delafossite LaCuO₂ [R-3m] by r2SCAN0 (remark: the highest of several in any direction) => LO phonon frequency at Γ 719 cm^-1
pyrochlore La2Hf2O7 [Fd-3m] by DFT-HSE06 (remark: the highest of several) => LO phonon frequency at Γ 656 cm^-1
corundum-type Mg4Ta2O9 [P-3c1] by DFT-PBEsol (remark: the highest of several in any direction) => LO phonon frequency at Γ 792 cm^-1
spinel ZnFe₂O₄ [Fd-3m] by RPBE (remark: the highest of several) => LO phonon frequency at Γ 484 cm^-1
hübnerite (MnWO₄) by revPBE (remark: the highest of several in any direction) => LO phonon frequency at Γ 804 cm^-1
rock-salt CoO [Fm-3m] by BLYP (remark: the mean of the levels into which its lower symmetry splits it; the same as its TO mode, since it is a metal in this method) => LO phonon frequency at Γ 316 cm^-1; vs lab value: zone-centre LO phonon 520 cm⁻¹ (rock-salt, neutron scattering)
zircon LuVO₄ by B3LYP (remark: the highest of several in any direction) => LO phonon frequency at Γ 970 cm^-1
tetragonal ZnMn₂O₄ [I4₁/amd] by B3LYP (remark: the highest of several in any direction) => LO phonon frequency at Γ 722 cm^-1